Simulation summary

GeSi2N4 (P21/m), +1.6% uniaxial strain along [010], other dimensions held | HSE06@PBE | theoretical band gap: 4.98 eV